Task: estimate the PBEsol result for L11 CoPt (R3̄m) (-3% uniaxial deformation along [0001]) (remark: doubtful).
Answer: E_strain 15.00 meV atom⁻¹